{"formula": "GaSe", "case": "sheet", "xc": "r²SCAN+rVV10", "hole effective mass (harmonic mean over directions) [m_0]": 2.886}
{"formula": "MgGeO2", "sg": "P4mm", "xc": "vdW-DF-cx", "hole effective mass (harmonic mean over directions) [m_0]": 1.159}